DFT results

formula	symmetry	functional	calculated onset energy in excess of the band gap E_g [eV]	lowest photon energy with direct absorption coefficient α_dir ≥ 10 μm⁻¹ [eV]	α at 589 nm (direct transitions only) [per μm]	ideal PCE at 0.5 μm absorber thickness (direct transitions only) [%]
CrAg₂TlCl₈	P2/m	r2SCAN+U+rVV10 shifted to the HSE06 gap	0.46	2.21	5.3	20.2